First-principles data

r²SCAN run on Sc3Ag2In in P4/mmm finished: elastic constant (C11) = 112 GPa, elastic constant (C12) = 65.8 GPa, elastic constant (C13) = 72.1 GPa, elastic constant (C33) = 107 GPa, elastic constant (C44) = 55.7 GPa, elastic constant (C66) = 53.3 GPa
r²SCAN run on TiNb4C4 in I4/m finished: elastic constant (C16) = 20.3 GPa
r²SCAN run on TiAu5Zn4 in Pmmm finished: elastic constant (C44) = 52.3 GPa, elastic constant (C55) = 55.9 GPa, elastic constant (C66) = 54.0 GPa
r²SCAN run on HoRu2Ge2 in I4/mmm finished: elastic constant (C11) = 239 GPa, elastic constant (C12) = 118 GPa, elastic constant (C13) = 104 GPa, elastic constant (C33) = 228 GPa, elastic constant (C44) = 56.1 GPa, elastic constant (C66) = 93.5 GPa
r²SCAN run on TaZn7 in Fm-3m finished: elastic constant (C11) = 135 GPa, elastic constant (C12) = 101 GPa, elastic constant (C44) = 69.6 GPa
r²SCAN run on AgAlSiO4 in I-4 finished: elastic constant (C11) = 135 GPa, elastic constant (C12) = 50.7 GPa, elastic constant (C13) = 73.3 GPa, elastic constant (C33) = 122 GPa, elastic constant (C44) = 37.0 GPa, elastic constant (C66) = 35.4 GPa
r²SCAN+rVV10 run on HfTiS6 in Pm finished: elastic constant (C44) = 20.9 GPa, elastic constant (C55) = 10.6 GPa, elastic constant (C66) = 35.9 GPa, elastic constant (C15) = -0.4 GPa, elastic constant (C25) = 0.6 GPa, elastic constant (C35) = 1.5 GPa
r²SCAN+U+rVV10 run on MgCr2F12 in P-1 finished: elastic constant (C24) = 4.0 GPa, elastic constant (C25) = 1.1 GPa, elastic constant (C26) = -1.9 GPa, elastic constant (C34) = 0.4 GPa, elastic constant (C35) = 2.7 GPa, elastic constant (C36) = -1.4 GPa